{"formula": "DyRuNi", "sg": "#74", "case": "-1.2% biaxial strain in the (100) plane", "xc": "PBEsol", "mean atomic volume [Å³ per atom]": 15.6}
{"formula": "ordered LaAs0.125P0.375Sb0.5", "sg": "#139", "xc": "PBEsol", "mean atomic volume [Å³ per atom]": 30.5}
{"formula": "Au3Cu3P2S8", "sg": "#1", "xc": "PBEsol", "electron effective mass m* [m0]": 0.68}
{"formula": "ordered MoOI0.5Cl3.5", "sg": "#1", "case": "+1.5% biaxial strain in the (100) plane", "xc": "HSE06", "calculated direct gap E_g,dir [eV]": 1.301}
{"formula": "CBr3F", "sg": "Pnma", "xc": "rVV10", "remark": "doubtful", "reciprocal of the direction-averaged inverse hole effective mass [m0]": 2.868}
{"formula": "CaCu5-type GdCo5", "xc": "PBEsol", "remark": "not the ground state", "calculated band gap [eV]": 0.00}
{"formula": "C4H8N2O2Se", "sg": "#2", "case": "at 3 GPa", "xc": "PET-OMat-S+D3(BJ) (machine-learned potential)", "mean atomic volume [Å³ per atom]": 8.3}
{"formula": "Ti5WV4", "sg": "#123", "case": "at 4 GPa", "xc": "r2SCAN", "N(E) within ~0.2 eV of E_F [states/eV per atom]": 1.919}
{"formula": "C6N6S3", "sg": "#11", "xc": "rVV10", "average S-site bond length (2 nearest neighbors) [angstrom]": 1.867}
{"formula": "Hf2Co3NiSi4", "sg": "#115", "xc": "LDA", "frequency of the lowest Γ-point optical mode (negative values denote imaginary frequencies) [cm^-1]": 90.63}
{"formula": "NaBaTiBiO6", "sg": "#216", "case": "+1% biaxial strain in the (001) plane, other dimensions held", "xc": "evGW0@r2SCAN", "calculated direct gap E_g,dir [eV]": 2.572}
{"formula": "ordered GeSe0.25Te0.75", "sg": "#8", "xc": "PET-MAD-S 1.6 (machine-learned potential)", "frequency of the lowest Γ-point optical mode (negative values denote imaginary frequencies) [cm^-1]": 61.42}
{"formula": "ZrNiSb", "sg": "#63", "xc": "rev-vdW-DF2", "ΔE_f [eV/atom]": -0.46}
{"formula": "cubic perovskite BaNbO3", "case": "+2% biaxial strain in the (110) plane", "xc": "r2SCAN", "N(E) within ~0.2 eV of E_F [states/eV per atom]": 0.263, "strain energy E_s [meV per atom]": 10.11, "average in-plane stress (tensile positive) [GPa]": 6.071}
{"formula": "PbMgSSe", "sg": "#166", "xc": "PBEsol", "reciprocal of the direction-averaged inverse hole effective mass [m0]": 0.256}
{"formula": "Pb4Sn2Se5Te", "sg": "P3m1", "case": "at 6 GPa", "xc": "PBEsol", "mean atomic volume [Å³ per atom]": 25.9}